When Zr2RuPtBi2 in I-42d is calculated with r2SCAN, the gap slope with pressure is 55.4 meV/GPa, the calculated gap slope with log volume is -7.45 eV, the calculated least direct gap slope with log volume is -7.45 eV and the hydrostatic bulk modulus is 134 GPa. When Ti2WRh9 in R3m is calculated with r2SCAN, the formation energy is -0.55 eV per atom. When LaTiO2N in I212121 is calculated with r2SCAN, the electron mass (along a) is 0.60 m_e, the electron mass (along b) is 0.71 m_e and the electron mass (along c) is 4.2 m_e. We ran r2SCAN + SOC on NaTaS6 in Cc and found that its valence spin splitting is 4 meV and its conduction spin splitting is 29 meV. We ran r2SCAN+rVV10 on CaB12Cl12 in C2/c and found that its nearest neighbours (B–B) is 1.76 Å, its nearest neighbours (B–Cl) is 1.77 Å and its nearest neighbours (Ca–Cl) is 2.84 Å. We ran r2SCAN on eta-Ti3NiAl2O (remark: metallic, and in good metals electrons carry most of the heat) and found that its electronic thermal conductivity by Wiedemann Franz at 300 K is 5.5 W/(m K), its bulk over shear modulus is 1.31, its longitudinal sound speed is 8.29 km/s, its transverse sound speed is 5.10 km/s, its mean sound speed is 5.62 km/s, its Debye temperature is 713 K and its minimum lattice thermal conductivity is 1.9 W/(m K). We ran r2SCAN + SOC on MnNiPd6 in P4/mmm and found that its orbital moments (spins along c, Mn) is 0.006 μB, its orbital moments (spins along c, Ni) is 0.106 μB, its orbital moments (spins along a, Mn) is 0.007 μB and its orbital moments (spins along a, Ni) is 0.117 μB. We ran r2SCAN on BaZnMo2O8 in P-3m1 and found that its field gradient Vzz (Ba) is -20.1 ×10²¹ V/m², its field gradient's asymmetry (Ba) is 0.00, its quadrupole coupling size (Ba) is 115 MHz, its highest NQR line (Ba) is 57.4 MHz, its field gradient Vzz (Zn) is -1.06 ×10²¹ V/m² and its field gradient's asymmetry (Zn) is 0.00.